| crystal | space group | system | theory | density of states within about 0.2 eV of the Fermi energy [states/eV per atom] |
|---|---|---|---|---|
| tetragonal V4W5 | I4/mmm, tetragonal | - | HSE06 | 0.641 |
| CaLaS2 | P4/mmm | (110) surface, 11.5 Å film | HISS+SOC | 0.279 |
| AgSb2Te4 | R-3m | sheet, 2 layers | PBEsol+D3(BJ) | 0.481 |
| cubic AuSb | Fm-3m, cubic | (110) surface plane, 4.0 Å slab | LDA | 0.828 |